At the HISS level, MnGe2I6 (C2/m) shows a calculated energy band gap of 3.2 eV. Experiment gives Al0.5In0.5N (alloy, wurtzite, P63mc) an optical gap of 2.56 eV (film, sputtered on sapphire, degenerate n-type 10^20-10^21 cm-3, Burstein-Moss shifted). At the r2SCAN0 level, InAlN2 (R-3m) (at 6 GPa) shows a calculated energy band gap of 4.5 eV. According to HISS, Ga4AlNSb4 (R3m) has a calculated energy band gap of 0.0 eV. At the LDA (VWN) level, MoSTe (R3m) (+2% biaxial strain in the (0001) plane) shows a calculated energy band gap of 0.3 eV. At the PBEsol level, vanadium disilicide (P6222) (cell parameters taken from HfSi2) shows a calculated energy band gap of 0.0 eV. In the lab, WSi2 (hexagonal, P6222) shows a band gap of 0.4 eV (film, resistivity vs temperature). At the M06-HF level, hexagonal WSi2 (P6222) (+1.6% uniaxial strain along [11-20]) shows a calculated energy band gap of 4.8 eV. According to HSE06, Ti2Ta3 (R-3m) has a calculated energy band gap of 0.0 eV. At the rev-vdW-DF2 level, SrMg2Sn2 (I4/mmm) (+2.4% uniaxial strain parallel to [110]) shows a calculated energy band gap of 0.0 eV. At the DD-PBE0 level, K2PtH4 (I4/mmm) shows a calculated energy band gap of 5.2 eV. At the DD-RSH-CAM level, Al2NP (Pmc21) (external pressure of 8 GPa) shows a calculated energy band gap of 1.5 eV. At the LDA level, Sb4AlNAs4 (I-4) (+1% uniaxial strain along [110], other dimensions held) shows a calculated energy band gap of 0.0 eV. At the HSEsol level, BaY2O4 (Cmcm) (on the lattice of BaLa2O4) shows a calculated energy band gap of 4.5 eV. According to MS2, CaRuCdH6 (Cm) (cell parameters taken from BaRuCdH6) has a calculated energy band gap of 1.9 eV. At the RS-DDH level, Rb2Cd2SSe2 (C2/m) shows a calculated energy band gap of 2.8 eV. According to HSEsol, BaAl2SnO6 (P-3m1) has a calculated energy band gap of 2.6 eV. At the revTPSS level, CaPd2As3P (Imm2) shows a calculated energy band gap of 0.0 eV.